| formula | symmetry | functional | remark | mixing energy relative to TeSe₂O₆ and TiSe₂O₆ in the P21/c structure [meV/atom] |
|---|---|---|---|---|
| TiTeSe₄O₁₂ | P1̄ | PBE0-1/3 | doubtful: it includes the strain energy of another functional's geometry | 3.897 |